compound; space group; system; functional; remark; result
TaTi2SiC4; P3m1; -1.6% [0001] uniaxial strain; HSE06; without LO-TO splitting; top optical phonon 783 cm-1
YLuAgO2 (yttrium lutetium silver oxide); I4mm; -; rev-vdW-DF2; -; calculated band gap 0.00 eV
Cd3Zn2Se3STe; Cm; +1% [010] uniaxial strain; PBEsol; -; "energy relative to the unstrained cell 0.434 meV/atom; uniaxial stress, positive in tension 0.535 GPa"
CaCd2ZnTe4; I-4; -; r²SCAN; -; volume 35.6 Å³/atom
In2SbP; Cm; -; HSE06; doubtful: it includes the strain energy of another functional's geometry; energy of mixing from InSb and InP in the P63mc structure 56.18 meV/atom
Hf2Nb3V3S12 (hafnium niobium vanadium sulfide); P1; -; MACE-MPA-0 (machine-learned potential); -; volume 20.3 Å³/atom
B2NP; Pmn21; -; r²SCAN; -; mean electron mass 0.61 m_e
MgLaY; I4mm; -; HSE06; -; mean Fermi velocity 2.174 10⁵ m/s